{"formula": "Sr2Cu2HfSe5", "sg": "C2/m, no. 12", "xc": "hybrid DFT (HSE06)", "theoretical least direct gap [eV]": 1.01, "theoretical band gap with spin-orbit coupling [eV]": 0.67}
{"formula": "Zr4CuN2", "sg": "Cmcm, no. 63", "case": "Ag(i)", "xc": "DFT (r2SCAN)", "remark": "with one Cu atom pushed out of its site", "volume that one added Ag atom takes up [Å³]": 19.6}
{"formula": "Ca2NF", "sg": "R-3m, no. 166", "xc": "DFT (r2SCAN)", "bulk modulus [GPa]": 75}
{"formula": "ZrGeTe", "sg": "P4/nmm, no. 129", "xc": "r2SCAN+rVV10", "density [g/cm³]": 7.07, "cohesive energy [eV/atom]": 5.10, "states at Fermi level [per eV per atom]": 0.177, "measured": "density 7.51 g/cm³ (tetragonal, directly measured, not X-ray)"}
{"formula": "Ag2HgSnTe2Se2", "sg": "C2, no. 5", "xc": "HSE06+D3", "formation energy [eV per atom]": -0.21}
{"formula": "TaNiTe2", "sg": "Pmna", "xc": "r2SCAN+rVV10", "elongation of the equilibrium shape": 1.13, "flatness of the equilibrium shape": 4.38, "share of the equilibrium shape on its main form of face [%]": 67, "mean surface energy of the equilibrium shape [J/m²]": 0.45, "formation energy of a 5 nm particle [eV per atom]": -0.299, "sphericity of the equilibrium shape": 0.65}
{"formula": "Co8Ga", "sg": "I4/mmm", "case": "j: 1.1, double counting: fixed, kelvin: 600", "xc": "r2SCAN+DMFT at 600 K with J = 1.1 eV and a fixed double counting, paramagnetic", "paramagnet's gap by DMFT [eV]": 0.0}
{"formula": "BaLaGa3O7", "sg": "Cmm2", "xc": "an estimate of Ce³⁺'s light (r2SCAN+U ΔSCF and a learned potential's force constants)", "estimated Stokes shift of Ce³⁺ [eV]": 0.26, "estimated width of each of Ce³⁺'s two emission bands at 300 K [meV]": 210}